## SnGe3Te4 [Pm]
optB88-vdW results
remark: doubtful: it includes the strain energy of another functional's geometry
E_f: -0.16 eV per atom

## InB2N3 [Fmm2]
r2SCAN+rVV10 results
E_f: -0.68 eV per atom

## La2HgSnO6 [R-3]
SevenNet-l3i5 (machine-learned potential) results
E_f: -2.21 eV per atom

## Sn3ZnSeTe3 [R3m]
PET-MAD-S 1.6 (machine-learned potential) results
E_f: -0.27 eV per atom